Calculations on the orthorhombic Pb3KTe4 (241) surface [Cmmm] with r2SCAN+rVV10 yield a surface energy γ of 0.29 J/m².
Calculations on ZnTiNb2O8 [Cm] with r²SCAN yield a density ρ of 5.26 g/cm³, a signed distance to the hull of all other phases (positive above) of 37 meV atom⁻¹ and a cohesive energy of 6.26 eV per atom.
Calculations on the hexagonal Al3CuEr3Ge2 (10-10) surface [P-62m] with GGA-PBEsol yield a work function φ of 3.13 eV.
With r2SCAN+rVV10, we obtain for KGeP [P63mc] a density ρ of 3.19 g/cm³, a signed distance to the hull of all other phases (positive above) of 22 meV atom⁻¹ and a cohesive energy of 3.23 eV per atom.